When Sn<sub>2</sub>Ge<sub>3</sub>S<sub>2</sub>Te<sub>3</sub> (Cm) (-1% uniaxial strain along [100]) is calculated with DFT-HSE06, the calculated band gap E<sub>g</sub> is 0.79 eV.
When Si4GeSn3 (R3m) is calculated with DFT-PBEsol, the calculated band gap E<sub>g</sub> is 0.00 eV.
We ran AM05 on Zr<sub>2</sub>CdC (P6<sub>3</sub>/mmc) and found that its calculated band gap E<sub>g</sub> is 0.00 eV.
We ran WC on Rb<sub>2</sub>H<sub>2</sub>S (C2/c) (on the lattice of K2H2S) and found that its calculated band gap E<sub>g</sub> is 3.32 eV.
When Ca<sub>3</sub>SbBr<sub>3</sub> (Pm-3m) is calculated with evGW0@PBEsol, the calculated band gap E<sub>g</sub> is 3.58 eV.
When CsScGeBr<sub>6</sub> (P312) is calculated with DSH, the calculated band gap E<sub>g</sub> is 5.46 eV.
When MgGa<sub>2</sub>SiN<sub>4</sub> (I-42m) is calculated with DFT (LDA), the calculated band gap E<sub>g</sub> is 2.93 eV.
We ran HSEsol on B5P3Sb2 (R3m) (+1% biaxial strain in the (0001) plane) and found that its calculated band gap E<sub>g</sub> is 0.78 eV.
When Cr<sub>3</sub>IrN (Pm-3m) is calculated with rev-vdW-DF2, the calculated band gap E<sub>g</sub> is 0.00 eV.
We ran r2SCAN+D4 on La3PS2 (C2/m) and found that its calculated band gap E<sub>g</sub> is 0.00 eV.
When ordered Cs<sub>0.5</sub>Li<sub>0.5</sub>I (P4/nmm) is calculated with PBEsol+D3+SOC, the calculated band gap E<sub>g</sub> is 3.35 eV.
We ran BEEF-vdW on Ru<sub>2</sub>Pt<sub>3</sub> (R-3m) (+2.4% biaxial strain in the (0001) plane, other dimensions held) and found that its calculated band gap E<sub>g</sub> is 0.00 eV.